Calculated properties

Compound, Space group, Theory, Result
SrGeRuO₅, C2/c, DFT-HSE06, calculated direct band gap 2.00 eV
AcHgH₂F₈, P-1, DFT-r2SCAN, calculated direct band gap 0.91 eV; calculated Eg^SOC 0.77 eV
C₁₅H₁₆N₂O₄, P-1, DFT-HSE06, calculated direct band gap 3.62 eV; calculated Eg^SOC 3.60 eV
NaBiCd₂O₄, I-4m2, DFT-HSE06, calculated direct band gap 1.45 eV; calculated Eg^SOC 0.70 eV; calculated minimum vertical band gap in the presence of SOC 0.70 eV
C₆H₁₀AuCl, P4₁, DFT-HSE06, calculated direct band gap 4.66 eV; calculated Eg^SOC 4.41 eV; calculated minimum vertical band gap in the presence of SOC 4.43 eV
Li₄Ag₃SrF₁₂, Im-3, DFT-HSE06, calculated direct band gap 3.67 eV
RbSbTeO₆, P312, DFT-HSE06, calculated direct band gap 4.73 eV; calculated Eg^SOC 4.58 eV; calculated minimum vertical band gap in the presence of SOC 4.73 eV
LiAgCeBr₆, P-31c, r2SCAN+rVV10, calculated direct band gap 0.89 eV
ZrSnSe3S, Pmn21, DFT-HSE06, calculated direct band gap 0.92 eV; calculated Eg^SOC 0.33 eV; calculated minimum vertical band gap in the presence of SOC 0.82 eV
K₂CaMnBr₆, R-3, r2SCAN+U+rVV10, calculated direct band gap 4.52 eV
CaLaPH₂, Cmcm, DFT-r2SCAN, calculated direct band gap 0.78 eV
cesium hydrogen sulfate, P2₁/c, DFT-HSE06, calculated direct band gap 7.45 eV; calculated Eg^SOC 7.45 eV